Computed values

formula & symmetry & method & speed of sound (shear waves, polycrystal) [km s⁻¹] & elastic-constant Debye temperature TD [K] \\
\hline
BaSrCa2Cu2N2 & #38 & DFT-PBEsol & 2.475 & 293.9 \\
RuOsTe4 & P2/m & DFT-PBEsol & 2.813 & 328.6 \\
Cd3SnPb2As3Sb3 & #8 & PET-OMat-S (machine-learned potential) & 1.421 & 147.0 \\
KIBr & C2/m & MACE-MPA-0 (machine-learned potential) & 0.948 & 87.51 \\
In2AlGa3P4As2 & #5 & DFT-HSE06 & 3.140 & 365.8 \\
Cd2HgSSeTe & #5 & Stillinger-Weber (force field) & 1.926 & 209.3 \\
Lu4Sc2Zn5Si (lutetium scandium zinc silicide) & #8 & MACE-MPA-0 (machine-learned potential) & 2.052 & 250.5 \\
Nb-V-Mo-Cr compound Nb4V3MoCr16 & #215 & PET-OMat-S (machine-learned potential) & 2.749 & 389.4 \\
Sc3RuGa2AlZn2 & Amm2 & PET-MAD-S 1.6 (machine-learned potential) & 2.869 & 367.7 \\
Ti-Nb-Mo compound Ti2NbMo5 & #139 & PET-OMAD-S (machine-learned potential) & 2.281 & 307.9 \\
TiGa2F8 & C2/m & DFT-PBEsol & 2.436 & 340.8 \\
Ru-Ni-Pt compound Ru5NiPt2 & #12 & MACE-MPA-0 (machine-learned potential) & 3.347 & 460.5 \\
Zr-Mo-Zn compound Zr3MoZn2 & #65 & DFT-HSE06 & 2.471 & 311.3 \\
Ga12Sn3Sb6TeS2 & #42 & DFT-r2SCAN & 2.389 & 260.5 \\
ZnCdHg8S4Se6 & #21 & Stillinger-Weber (force field) & 1.709 & 191.9 \\